First-principles data

amorphous Si3N4 with 4.3 NH2 and 4.3 NH per nm², MoCl5 adsorbed on a full inhibitor layer of butanoic acid (bound by nPrCOOH + NH2* → C4H7O2* + NH3; 4.3 per nm²), less one molecule per cell,, 1.16 nm² cell | transition-state theory on HSE06-D3(BJ)//r2SCAN+rVV10 (remark: not checked against measurements; one patch of a glass that a learned potential made; the slab has a lower form; with estimated vibrations) | Arrhenius activation energy of molecular desorption (400 °C) 0.94 eV | log10 of the rate constant of molecular desorption in s⁻¹ (250 °C) 10.0 | log10 of the rate constant of molecular desorption in s⁻¹ (400 °C) 12.0